(110) L21 TiFe2Si surface, ISPIN = 1
functional: r2SCAN+rVV10
work function: 4.50 eV